Simulation summary

W$_5$Li$_7$O$_{16}$ in P1, #1 by derived from Berry phases for the Born charges (r2SCAN+U) => largest principal Born effective charge of W 7.45 e
WHo$_3$O$_7$ in C222$_1$, #20 by derived from Berry phases for the Born charges (r2SCAN+U) => largest principal Born effective charge of W 7.20 e